SnO2(110)/4H SiC(10-10) junction by r2SCAN+rVV10 with HSE06 band edges → barrier height for holes going from SnO2 to SiC -2.14 eV, barrier height for electrons going from SiC to SnO2 -2.42 eV
La3AlGe [No. 69], partner: MgO(001), face: (1 1 5) by r2SCAN+rVV10 → W_adh with MgO(001) (DFT, r²SCAN+rVV10) 0.60 J m-2, ratio of work of adhesion to work of cohesion for the interface with MgO(001) (DFT, r2SCAN+rVV10) 0.28, γ_int with MgO(001) (r2SCAN+rVV10) 1.73 J m-2
SrHfO3/SrZrxHf1−xO3 (x = 0.75) (substrate: Ca0.5Pb0.5HfO3(001)) by a dielectric-dependent hybrid with spin–orbit coupling (remark: this method failed a lab check: barrier for electrons) → barrier height for electrons going from SrHfO3 to SrZr0.75Hf0.25O3 -0.409 eV
monoclinic MoO2(10-1) contact to Si2N2O(100) by r2SCAN+rVV10 with HSE06 band edges (remark: this method failed a lab check: a barrier's change between two metals on one substrate) → electron injection barrier 4.30 eV, hole injection barrier 2.35 eV
WTeS on TeO2 by HSE06 with r2SCAN's spin-orbit shift → computed band gap of TeO2 3.67 eV, computed band gap of WTeS 1.65 eV
P4/nmm LaCuOS(102) on F-43m AlAs(110) by r2SCAN+rVV10 → work of separation 1.17 J m-2, shortest film–substrate distance 1.80 Å, interface dipole Δ -1.29 eV
Ba4As2O(001) on top of SiO2(100) (I-42d), coincidence cell 2 by r2SCAN+rVV10 → shortest film–substrate distance 2.30 Å
K2O(111) on top of PoO2(111) by r2SCAN+rVV10 → work of separation 0.423 J m-2, shortest film–substrate distance 2.77 Å, interface dipole Δ -2.09 eV